Relaxed structures from a DFT study of interstitial H in amorphous Ga-Zn oxide (Ga:Zn = 2:1)

They can include metastable forms and reference structures, such as a clean host or a free molecule. Learned potentials proposed many of the starting structures, and made any amorphous part.

A periodic cell (Ga48HO96Zn24, charge -1), relaxed in r2SCAN:
169
Lattice="12.9038 0 0 0 12.9038 0 0 0 12.9038" pbc="T T T"
Ga 5.645 2.723 0.121
O 6.845 6.151 0.086
O 9.053 0.224 0.234
O 10.982 2.677 0.158
Zn 2.591 4.799 0.23
Ga 9.187 3.281 0.291
O 9.52 5.104 0.277
Ga 12.225 10.857 0.296
O 5.836 0.743 0.414
O 0.93 3.643 0.499
Ga 4.785 9.286 0.488
O 4.367 11.062 0.548
O 3.793 3.151 0.694
H 4.556 6.291 0.787
O 1.803 0.774 1.094
O 9.1 10.354 1.128
O 11.558 12.477 1.106
O 11.986 6.08 1.31
O 6.411 8.887 1.328
O 11.675 9.393 1.3
Ga 9.748 12.004 1.522
Ga 1.914 7.709 1.6
Ga 5.248 12.274 1.586
Ga 7.021 7.082 1.664
O 3.604 8.511 1.717
O 2.058 5.884 1.844
O 8.854 7.304 1.809
O 5.998 3.153 1.945
Ga 10.197 6.079 1.867
Zn 12.893 0.738 2.002
O 8.998 2.619 2.033
Zn 0.398 4.757 2.054
Ga 7.653 9.974 2.095
O 6.832 11.672 2.366
Ga 4.206 3.369 2.482
Zn 10.694 3.036 2.691
Ga 2.56 0.578 2.768
O 12.363 2.358 2.995
Ga 7.493 2.967 3.005
O 0.979 8.523 2.972
Ga 12.117 9.073 3.013
O 4.088 12.488 3.023
O 5.998 6.961 3.172
O 10.36 4.881 3.257
Ga 4.56 8.088 3.293
O 9.424 12.272 3.303
O 3.114 2.23 3.466
O 0.993 12.827 3.467
O 4.188 4.702 3.658
O 10.98 7.749 3.699
O 8.07 9.381 3.82
Ga 7.683 12.59 3.789
O 7.642 4.53 3.91
O 7.16 1.416 3.975
O 0.632 4.732 4.003
Zn 2.482 5.565 3.999
O 5.06 9.718 4.045
O 11.945 10.601 4.077
Zn 5.889 5.334 4.326
O 3.177 7.41 4.298
Ga 0.163 3.023 4.578
Ga 9.427 8.255 4.591
Zn 3.786 11.181 4.557
Zn 12.207 6.328 4.697
O 1.904 10.572 4.746
Ga 9.274 5.105 4.814
Ga 1.783 8.676 4.821
Zn 10.247 11.165 4.783
Ga 0.416 11.676 4.767
Ga 6.643 9.885 4.962
O 8.525 6.782 5.139
O 7.113 11.638 5.275
Ga 3.036 2.461 5.367
O 0.699 7.325 5.434
O 1.32 1.866 5.458
Zn 6.178 1.786 5.573
O 10.924 5.539 5.829
O 4.304 1.319 5.928
O 9.827 9.473 5.95
O 12.028 2.838 6.084
O 6.238 3.595 6.138
O 2.959 4.148 6.101
O 5.26 6.209 6.052
O 9.545 12.35 6.101
O 9.166 3.736 6.2
O 12.491 12.565 6.2
Zn 7.053 6.905 6.369
Zn 3.692 7.202 6.422
O 6.639 8.804 6.428
O 2.792 8.872 6.482
O 4.334 11.426 6.482
Ga 0.197 1.326 6.93
Ga 10.912 4.043 6.886
Zn 4.823 4.528 6.978
Ga 7.894 12.282 7.012
O 6.62 0.702 7.145
Ga 7.654 3.883 7.228
Ga 4.829 0.138 7.278
Zn 0.705 7.419 7.405
O 12.553 9.045 7.362
Ga 10.758 12.636 7.442
Ga 10.792 9.411 7.5
Ga 3.318 10.249 7.5
O 2.399 6.522 7.693
Ga 2.344 4.742 7.798
O 7.401 5.642 7.812
O 11.504 1.286 8.07
Ga 6.343 9.365 8.121
O 7.027 11.064 8.205
O 1.4 1.157 8.309
O 2.031 11.107 8.433
O 11.191 11.086 8.391
O 9.023 0.06 8.482
O 0.826 4.094 8.522
Zn 0.312 10.408 8.542
O 3.921 4.161 8.643
O 10.91 4.236 8.721
O 4.577 9.351 8.666
O 7.814 3.067 8.832
O 4.299 0.279 8.978
O 12.53 6.712 8.975
O 10.203 8.535 9.082
O 7.221 8.141 9.252
Ga 8.328 1.434 9.444
Zn 2.402 12.728 9.36
Ga 12.449 4.979 9.502
Ga 7.041 6.227 9.498
Zn 1.445 2.535 9.595
Ga 11.353 1.632 9.847
Zn 9.277 4.068 9.798
Ga 11.775 8.031 9.987
Ga 7.166 11.528 10.04
Ga 8.705 8.823 10.193
O 0.224 9.27 10.189
Zn 10.537 11.374 10.299
O 8.722 10.633 10.368
Zn 4.295 1.392 10.52
O 9.694 2.246 10.477
Ga 4.165 4.25 10.482
O 8.552 5.693 10.451
O 5.599 5.752 10.456
Ga 4.537 9.596 10.52
O 7.291 0.4 10.627
O 12.635 2.678 10.622
O 11.449 0.094 10.813
O 2.743 2.928 10.884
O 5.819 10.781 10.922
O 5.316 2.882 11.211
O 2.908 10.04 11.159
O 2.786 0.301 11.285
O 12.485 5.188 11.401
O 3.393 5.514 11.598
Ga 1.312 9.318 11.641
O 11.242 7.628 11.697
O 4.878 8.299 11.842
O 8.659 8.128 11.877
O 11.043 10.486 11.897
Ga 12.443 3.525 12.236
Ga 8.501 6.32 12.179
Ga 4.997 6.43 12.152
Ga 7.491 0.787 12.431
Zn 10.816 0.778 12.441
Zn 2.767 11.69 12.409
O 7.61 2.655 12.52
Zn 2.367 1.934 12.558
Ga 12.503 6.691 12.553
O 1.155 7.768 12.754
Zn 10.114 9.05 12.865
O 1.081 10.725 12.857

A periodic cell (Ga48HO96Zn24, charge -1), relaxed in HSE06:
169
Lattice="12.9038 0 0 0 12.9038 0 0 0 12.9038" pbc="T T T"
Ga 5.645 2.708 0.131
O 10.973 2.678 0.148
O 6.841 6.156 0.085
O 9.048 0.225 0.248
Zn 2.596 4.787 0.235
Ga 9.184 3.268 0.302
O 9.501 5.092 0.269
Ga 12.228 10.864 0.299
O 5.841 0.734 0.416
O 0.909 3.673 0.496
Ga 4.791 9.28 0.479
O 4.383 11.055 0.533
O 3.794 3.139 0.705
H 4.556 6.33 0.787
O 1.781 0.803 1.113
O 9.089 10.358 1.131
O 11.555 12.476 1.109
O 11.959 6.082 1.293
O 6.413 8.894 1.328
O 11.67 9.421 1.315
Ga 9.749 11.999 1.522
Ga 1.907 7.732 1.591
Ga 5.248 12.264 1.581
Ga 7.017 7.092 1.654
O 3.6 8.526 1.707
O 2.05 5.909 1.836
Ga 10.173 6.056 1.843
O 8.846 7.288 1.805
Zn 12.883 0.738 2.029
O 8.988 2.627 2.043
O 5.992 3.132 1.954
Zn 0.386 4.786 2.044
Ga 7.65 9.978 2.102
O 6.825 11.671 2.373
Ga 4.206 3.346 2.49
Zn 10.669 3.033 2.736
Ga 2.556 0.576 2.766
O 12.33 2.342 3.035
Ga 7.484 2.963 3.015
O 0.975 8.534 2.968
Ga 12.117 9.09 3.02
O 4.076 12.476 3.001
O 5.981 6.965 3.147
O 10.335 4.886 3.25
Ga 4.558 8.103 3.28
O 9.415 12.264 3.299
O 3.13 2.21 3.48
O 1.001 12.824 3.476
O 4.173 4.691 3.646
O 10.985 7.777 3.717
O 8.067 9.374 3.82
Ga 7.681 12.586 3.791
O 7.627 4.521 3.924
Zn 2.479 5.589 3.929
O 7.165 1.411 3.981
O 0.63 4.731 3.989
O 5.068 9.716 4.047
O 11.95 10.614 4.086
Zn 5.87 5.348 4.304
O 3.177 7.423 4.282
Ga 0.162 3.033 4.585
Ga 9.428 8.26 4.6
Zn 3.786 11.176 4.554
Zn 12.202 6.354 4.701
Ga 9.263 5.114 4.812
Ga 1.787 8.682 4.819
O 1.902 10.572 4.752
Zn 10.249 11.177 4.787
Ga 0.42 11.681 4.775
Ga 6.648 9.88 4.965
O 8.524 6.788 5.14
O 7.13 11.626 5.274
Ga 3.036 2.445 5.379
O 0.7 7.342 5.431
O 1.314 1.877 5.462
Zn 6.18 1.771 5.582
O 10.921 5.54 5.813
O 4.303 1.301 5.923
O 5.265 6.201 6.04
O 9.832 9.477 5.954
O 12.042 2.859 6.101
O 2.974 4.112 6.138
O 9.55 12.357 6.109
O 6.244 3.569 6.162
O 9.169 3.753 6.201
O 12.5 12.57 6.206
Zn 7.052 6.904 6.376
Zn 3.69 7.193 6.405
O 6.639 8.805 6.431
O 2.806 8.873 6.472
O 4.334 11.421 6.484
Ga 0.194 1.33 6.932
Ga 10.911 4.058 6.879
Zn 4.827 4.516 6.97
Ga 7.901 12.276 7.015
O 6.618 0.677 7.142
Ga 7.659 3.88 7.23
Ga 4.83 0.13 7.273
Zn 0.716 7.424 7.402
O 12.55 9.047 7.371
Ga 10.756 12.642 7.45
Ga 10.795 9.419 7.5
Ga 3.326 10.242 7.497
O 2.405 6.516 7.68
Ga 2.363 4.742 7.815
O 7.391 5.634 7.815
O 11.504 1.286 8.075
Ga 6.351 9.366 8.123
O 7.051 11.052 8.209
O 1.384 1.168 8.319
O 2.045 11.097 8.436
O 11.191 11.09 8.386
O 9.024 0.06 8.482
Zn 0.319 10.409 8.54
O 0.846 4.117 8.556
O 3.938 4.185 8.659
O 10.919 4.263 8.711
O 4.588 9.348 8.661
O 7.833 3.054 8.822
O 4.292 0.298 8.963
O 12.535 6.726 8.974
O 10.204 8.542 9.077
O 7.228 8.136 9.246
Zn 2.406 12.737 9.338
Ga 8.341 1.43 9.451
Ga 12.451 5.001 9.497
Ga 7.042 6.224 9.497
Zn 1.435 2.547 9.609
Zn 9.287 4.067 9.782
Ga 11.359 1.623 9.851
Ga 11.777 8.043 9.977
Ga 7.178 11.523 10.04
Ga 8.708 8.813 10.189
O 0.222 9.277 10.187
Zn 10.537 11.365 10.3
O 8.544 5.683 10.449
O 8.721 10.619 10.376
Zn 4.292 1.394 10.514
O 9.704 2.249 10.467
Ga 4.178 4.244 10.492
O 5.607 5.753 10.462
Ga 4.54 9.589 10.511
O 7.314 0.39 10.633
O 12.635 2.658 10.642
O 11.433 0.092 10.816
O 2.76 2.913 10.882
O 5.811 10.787 10.892
O 5.32 2.877 11.227
O 2.912 10.005 11.162
O 2.792 0.291 11.286
O 12.465 5.188 11.393
O 3.41 5.5 11.61
Ga 1.304 9.314 11.636
O 11.255 7.641 11.684
O 4.899 8.305 11.833
O 8.674 8.111 11.867
O 11.048 10.491 11.904
Ga 5 6.438 12.145
Ga 12.431 3.53 12.234
Ga 8.488 6.31 12.171
Ga 7.493 0.782 12.434
Zn 10.81 0.773 12.447
Zn 2.78 11.661 12.381
O 7.61 2.643 12.535
Ga 12.494 6.69 12.544
Zn 2.378 1.912 12.555
O 1.14 7.772 12.752
O 1.077 10.722 12.841
Zn 10.112 9.063 12.863
